According to GGA-PBE, tetragonal MgIn3 (space group P4/mmm) has a bulk modulus B of 36 GPa.
At the r²SCAN level, hexagonal WOs2Rh2 (space group P6_3/mmc) shows a bulk modulus B of 342 GPa.
According to r2SCAN+rVV10, orthorhombic MgCd2S3 (space group Imm2) has a bulk modulus B of 62 GPa.
According to r2SCAN+rVV10, orthorhombic CsAgHgTe2 (space group Pnma) (NSP calculation) has a bulk modulus B of 35 GPa.
According to r2SCAN+rVV10, orthorhombic BaHgGeSe4 (space group Ama2) has a bulk modulus B of 33 GPa.
At the r²SCAN level, La2Au2Sn (space group P4/mbm) shows a bulk modulus B of 74 GPa.
According to r2SCAN+rVV10, cubic Na6OTe2 (space group Fm-3m) has a bulk modulus B of 22 GPa.
According to GGA-PBE, tetragonal LaIrSi (space group I4_1md) has a bulk modulus B of 116 GPa.